gaseous P(NH2)2⁻, singlet, anion of: diamidophosphorus / ωB97X-D3(BJ) / Hirshfeld charge q(P): -0.47 e / Hirshfeld charge per amido ligand: -0.27 e
gaseous PMe, name: methylphosphorus / ωB97X-D3(BJ) / Hirshfeld charge q(P): 0.03 e / Hirshfeld charge of the methyl ligand: -0.03 e / P Hirshfeld spin population: 1.80 / integrated Hirshfeld spin density on the methyl group: 0.20
gaseous PH2F⁻, doublet, anion of: fluorophosphine / ωB97X-D3(BJ) (remark: the ion is at best metastable) / Hirshfeld charge q(P): -0.38 e / net charge on each H atom from Hirshfeld population analysis: -0.07 e / Hirshfeld charge q(F): -0.49 e / P Hirshfeld spin population: 0.75 / Hirshfeld Nα − Nβ for each H atom: 0.04 / F Hirshfeld spin population: 0.18
gaseous PO2H, name: hydridodioxophosphorus / ωB97X-D3(BJ) / Hirshfeld charge q(P): 0.59 e / net charge on each O atom from Hirshfeld population analysis: -0.33 e / Hirshfeld charge q(H): 0.06 e
gaseous P(OH)⁺, doublet, cation of: hydroxophosphorus / ωB97X-D3(BJ) / Hirshfeld charge q(P): 0.80 e / net Hirshfeld charge of the hydroxide ligand: 0.20 e / P Hirshfeld spin population: 0.88 / Hirshfeld spin density on the hydroxide ligand: 0.12
gaseous PEt3, name: triethylphosphine / ωB97X-D3(BJ) / Hirshfeld charge q(P): 0.09 e / q_Hirshfeld per Et ligand: -0.03 e
gaseous P(OMe)⁻, doublet, anion of: methoxophosphorus / ωB97X-D3(BJ) / Hirshfeld charge q(P): -0.65 e / q_Hirshfeld(OMe): -0.35 e / P Hirshfeld spin population: 0.87 / Hirshfeld α − β electron population of the CH3O fragment: 0.13
gaseous P(SH)3⁻, doublet, in loosely held pieces, anion of: tris(sulfanyl)phosphine / ωB97X-D3(BJ) / Hirshfeld charge q(P): -0.18 e / P Hirshfeld spin population: 0.62
gaseous P(SH)3, name: tris(sulfanyl)phosphine / ωB97X-D3(BJ) / Hirshfeld charge q(P): 0.09 e / Hirshfeld fragment charge per hydrosulfido ligand: -0.03 e
gaseous PCl2(SH)⁻, doublet, anion of: dichloro(sulfanyl)phosphine / ωB97X-D3(BJ) / Hirshfeld charge q(P): 0.01 e / lowest Cl Hirshfeld atomic charge: -0.51 e / highest net charge on an individual chlorine atom from Hirshfeld population analysis: -0.37 e / net Hirshfeld charge on the hydrosulfide ligand: -0.14 e / P Hirshfeld spin population: 0.75 / lowest Hirshfeld spin population among the chlorine atoms: 0.04
gaseous PMe⁺, doublet, cation of: methylphosphorus / ωB97X-D3(BJ) / Hirshfeld charge q(P): 0.70 e / Hirshfeld charge of the methyl ligand: 0.30 e / P Hirshfeld spin population: 0.88 / integrated Hirshfeld spin density on the methyl group: 0.12
gaseous P(NMe2)2⁺, singlet, cation of: bis(dimethylamido)phosphorus / ωB97X-D3(BJ) / Hirshfeld charge q(P): 0.42 e / Hirshfeld charge per dimethylamido ligand: 0.29 e
gaseous PFBr2⁺, doublet, cation of: dibromofluorophosphine / ωB97X-D3(BJ) / Hirshfeld charge q(P): 0.49 e / Hirshfeld charge q(F): -0.02 e / net charge on each Br atom from Hirshfeld population analysis: 0.27 e / P Hirshfeld spin population: 0.53 / F Hirshfeld spin population: 0.07 / Hirshfeld Nα − Nβ for each Br atom: 0.20
gaseous PCl3⁻, doublet, anion of: phosphorus trichloride / ωB97X-D3(BJ) / Hirshfeld charge q(P): 0.07 e / lowest Cl Hirshfeld atomic charge: -0.45 e / highest net charge on an individual chlorine atom from Hirshfeld population analysis: -0.17 e / P Hirshfeld spin population: 0.78 / lowest Hirshfeld spin population among the chlorine atoms: 0.06 / maximum Hirshfeld atomic spin population for Cl: 0.11
gaseous POCl2⁻, singlet, anion of: dichlorooxophosphorus / ωB97X-D3(BJ) / Hirshfeld charge q(P): 0.14 e / Hirshfeld charge q(O): -0.45 e / net charge on each Cl atom from Hirshfeld population analysis: -0.34 e
gaseous PCl2(OEt)⁺, doublet, cation of: dichloro(ethoxy)phosphine / ωB97X-D3(BJ) / Hirshfeld charge q(P): 0.51 e / lowest Cl Hirshfeld atomic charge: 0.14 e / highest net charge on an individual chlorine atom from Hirshfeld population analysis: 0.16 e / Hirshfeld group charge q(OEt): 0.20 e / P Hirshfeld spin population: 0.54 / lowest Hirshfeld spin population among the chlorine atoms: 0.15
gaseous PH2Ph⁺, doublet, cation of: phenylphosphine / ωB97X-D3(BJ) / Hirshfeld charge q(P): 0.41 e / Hirshfeld partial charge of each terminal H ligand at the P center: 0.08 e / Hirshfeld charge on the phenyl ligand: 0.44 e / P Hirshfeld spin population: 0.55 / Hirshfeld spin population of each monatomic H ligand on the central P: 0.04 / Hirshfeld spin population on the phenyl ligand: 0.38
gaseous PS⁻, triplet, anion of: phosphorus monosulfide / ωB97X-D3(BJ) / Hirshfeld charge q(P): -0.47 e / Hirshfeld charge q(S): -0.53 e / P Hirshfeld spin population: 1.42 / S Hirshfeld spin population: 0.58
gaseous PO2F, name: fluorodioxophosphorus / ωB97X-D3(BJ) / Hirshfeld charge q(P): 0.69 e / net charge on each O atom from Hirshfeld population analysis: -0.31 e / Hirshfeld charge q(F): -0.07 e
gaseous PCl2(NEtMe), name: dichloro(ethylmethylamino)phosphine / ωB97X-D3(BJ) / Hirshfeld charge q(P): 0.22 e / lowest Cl Hirshfeld atomic charge: -0.14 e / highest net charge on an individual chlorine atom from Hirshfeld population analysis: -0.11 e / Hirshfeld group charge of the methylethylamido (NMeEt) ligand: 0.03 e
gaseous PMe2Ph, name: dimethyl(phenyl)phosphine / ωB97X-D3(BJ) / Hirshfeld charge q(P): 0.11 e / Hirshfeld charge on each CH3 ligand: -0.02 e / Hirshfeld charge on the phenyl ligand: -0.07 e